Computed values

r²SCAN+rVV10 predicts that GaI₃ [P2₁/c, No. 14] has a mean electron effective mass of 2.40 electron masses.

r²SCAN+rVV10 gives RbBaAsS₄ [P2₁/m, No. 11] a quadrupole coupling size (Ba) of 43.0 MHz, a highest NQR line (Ba) of 21.5 MHz, a field gradient Vzz (As) of 3.47 ×10²¹ V/m², a field gradient's asymmetry (As) of 0.10, a quadrupole coupling size (As) of 26.1 MHz and a highest NQR line (As) of 13.1 MHz.

r²SCAN gives ScGaAl₂ [P4/mmm, No. 123] a bulk modulus of 92 GPa.

r²SCAN gives Hf₆SnC [R3̄, No. 148] a field gradient Vzz (C) of 0.63 ×10²¹ V/m² and a field gradient's asymmetry (C) of 0.00.

r²SCAN predicts that La₂Co₃RuSi₄ [P4̄m2, No. 115] has an elastic constant (C11) of 246 GPa, an elastic constant (C12) of 76.1 GPa, an elastic constant (C13) of 76.6 GPa, an elastic constant (C33) of 137 GPa, an elastic constant (C44) of 89.6 GPa and an elastic constant (C66) of 89.4 GPa.

r²SCAN gives TaNbNi [Ima2, No. 46] a states at Fermi level with spin-orbit coupling of 1.04 per eV per atom and a cohesive energy with spin-orbit coupling of 6.36 eV/atom.

r²SCAN+rVV10 gives C₆H₃F₃ [C2/c, No. 15] a mean Bader basin volume (C) of 9.5 Å³, a mean Bader basin volume (H) of 6.1 Å³ and a mean Bader basin volume (F) of 16.0 Å³.

r²SCAN gives ordered Hf₀.₅Ti₀.₅Ru [P4/mmm, No. 123] a bulk modulus of 217 GPa.

r²SCAN predicts that BaCdGa₄O₈ [Imm2, No. 44] has an energy above hull of 22 meV/atom, a cohesive energy of 4.80 eV/atom and a density of 5.69 g/cm³.

r²SCAN+rVV10 gives Ge₂P₂S₆ [Pc, No. 7] a bulk modulus of 18 GPa.

r²SCAN gives CaY4Al5 [P4/mmm] an elastic constant (C11) of 77.6 GPa, an elastic constant (C12) of 48.2 GPa, an elastic constant (C13) of 50.2 GPa, an elastic constant (C33) of 76.3 GPa, an elastic constant (C44) of 67.5 GPa and an elastic constant (C66) of 68.9 GPa.

r²SCAN gives Ba₃Ga₂Al₄ [P6̄m2, No. 187] a shear modulus of 27.3 GPa, a Young's modulus of 66.4 GPa, a Poisson ratio of 0.21, a density of 3.99 g/cm³, a hydrostatic bulk modulus of 37.8 GPa and a universal anisotropy index of 0.15.

r²SCAN gives Y₂RhZn₁₆ [R3m, No. 160] a nearest neighbours (Zn–Zn) of 2.52 Å, a nearest neighbours (Rh–Zn) of 2.59 Å, a nearest neighbours (Y–Rh) of 2.99 Å and a nearest neighbours (Y–Zn) of 3.07 Å.

r²SCAN gives BaLa2Zn6 [P6/mmm] an electrons per atom (filled shells, Ba 5p) of 6.0, a band centre from the Fermi level (filled shells, Ba 5p) of -13.60 eV, an electrons per atom (filled shells, La 5d) of 2.8, a band centre from the Fermi level (filled shells, La 5d) of -1.76 eV, an electrons per atom (filled shells, La 4f) of 0.2 and a band centre from the Fermi level (filled shells, La 4f) of -1.05 eV.

r²SCAN predicts that HgBeS₂ [Pmn2₁, No. 31] has an electron mass (along b) of 0.20 m_e, an electron mass (along c) of 0.31 m_e and an electron mass (along a) of 0.32 m_e.

r²SCAN predicts that Fe₄Rh₅Pt [P4/mmm, No. 123] has an electrons per atom (filled shells, Fe 3d) of 6.4, a band centre from the Fermi level (filled shells, Fe 3d) of -3.96 eV, an electrons per atom (filled shells, Rh 4d) of 8.4, a band centre from the Fermi level (filled shells, Rh 4d) of -3.13 eV, an electrons per atom (filled shells, Pt 5d) of 9.0 and a band centre from the Fermi level (filled shells, Pt 5d) of -2.92 eV.

r²SCAN gives ordered AgGa₀.₅Al₀.₅O₂ [I4̄, No. 82] an electron density of states mass of 0.31 m_e, an effective density of conduction states at 300 K of 4.2e+18 per cm³, a distance to the next conduction band of 4.92 eV, a hole mass of 3.4 m_e, a hole density of states mass of 12 m_e and an effective density of valence states at 300 K of 1.1e+21 per cm³.

r²SCAN+rVV10 predicts that C₈H₁₀Cl₃PTi [P1̄, No. 2] has a hole mass (along [1−10]) of 1.7 m_e, a hole mass (at 3° from [110]) of 4.7 m_e and a hole mass (at 3° from the normal to the ab plane) of 28 m_e.

r²SCAN gives SrMgPdSn₂ [I4̄m2, No. 119] a resistivity times mean free path along worst axis of 19.4 ×10⁻¹⁶ Ω m².

r²SCAN+U shifted to the HSE06 gap gives Rb₅Ti₂F₁₂ [P1, No. 1] a refractive index at long wavelengths of 1.46, an electronic permittivity of 2.12, a refractive index at 589 nm of 1.46, a birefringence at long wavelengths of 0.010, a birefringence at 589 nm of 0.011 and an onset of direct absorption at 1 per μm of 6.23 eV.

r²SCAN+rVV10 shifted to the HSE06 gap predicts that Cs₂Sn(NH₂)₆ [P3̄, No. 147] has an onset of direct absorption at 1 per μm of 4.63 eV, a computed onset above band gap of 0.39 eV, an onset of direct absorption at 10 per μm of 5.85 eV, a direct absorption at 589 nm of 0.00 per μm and an efficiency of an ideal solar cell 0.5 μm thick by direct absorption of 0.0 %.

r²SCAN predicts that Ti6Pt7Al16 [Fm-3m] has a nearest neighbours (Pt–Al) of 2.48 Å and a nearest neighbours (Ti–Al) of 2.77 Å.

r²SCAN predicts that LiRhPdIn [F4̄3m, No. 216] has a unscreened plasma energy of free electrons of 5.40 eV, a plasmonic quality −ε1/ε2 at 633 nm of 0.31, a sunlight absorbed by an opaque piece of 39 %, a daylight through a 10 nm film of 27 % and a mean interband ε2 from 800 to 2500 nm of 24.

r²SCAN predicts that 193Ir Mössbauer spectroscopy of IrPd₂Pt [P4mm, No. 99] has an isomer shift against Ir metal (Ir) of -0.18 mm/s.

HSE06 gives Cu₃(SeO₃)₂Cl₂ [C2/m, No. 12] a sizes of the largest moments within atomic spheres (Cu) of 0.74 μB.

r²SCAN gives Rb2NaZrOF5 [I4mm] a field gradient Vzz (Rb) of -2.86 ×10²¹ V/m², a field gradient's asymmetry (Rb) of 0.88, a quadrupole coupling size (Rb) of 9.23 MHz, a highest NQR line (Rb) of 5.17 MHz, a field gradient Vzz (Na) of -0.53 ×10²¹ V/m² and a field gradient's asymmetry (Na) of 0.00.

r²SCAN+SOC gives Ca₂WO₅ [C2, No. 5] a r2SCAN gap with the coupling of 3.86 eV.

r²SCAN+U predicts that Ba₂Co(OH)₆ [P2₁/c, No. 14] has a Neel temperature of 2.1 K, a mean field temperature of 3.2 K, a Curie Weiss temperature of -6.0 K, a magnon bandwidth of 0.78 meV, a fastest magnon speed of 0.51 km/s and a slowest magnon speed of 0.19 km/s.

r²SCAN gives La₂CuPtO₆ [P2₁/c, No. 14] a net magnetic moment of 0.1 μB per atom.

r²SCAN+U gives MgMn₂F₆ [P4₂/mnm, No. 136] an electron density of states mass of 0.55 m_e, an effective density of conduction states at 300 K of 1e+19 per cm³, a distance to the next conduction band of its spin of 1.18 eV, a hole mass of 4.1 m_e, a hole density of states mass of 13 m_e and an effective density of valence states at 300 K of 1.2e+21 per cm³.

r²SCAN predicts that La5Mg4Zn [P4/mmm] (remark: metallic, and in good metals electrons carry most of the heat) has a bulk over shear modulus of 1.70, a longitudinal sound speed of 3.72 km/s, a transverse sound speed of 2.14 km/s, a mean sound speed of 2.37 km/s, a Debye temperature of 226 K and a minimum lattice thermal conductivity of 0.46 W/(m K).

r²SCAN predicts that Mg₂Ir [Cmcm, No. 63] has an electrons per atom (filled shells, Ir 5d) of 8.7 and a band centre from the Fermi level (filled shells, Ir 5d) of -2.09 eV.